Calculated properties

Formula & Space group & Functional & Result \\
\hline
Cu1 La3 Se6 & P21/m, No. 11 & r2SCAN+rVV10 & E(VB) − E(VB−1) 0.04 eV \\
Ca3PuHf2N6 & C2/m & r2SCAN & 300 K effective density of valence-band states N_V 2.6e+19 per cm³; energy offset ΔE to the next same-spin valence band 0.31 eV; energy spacing ΔE between the α- and β-spin valence-band tops 0.95 eV \\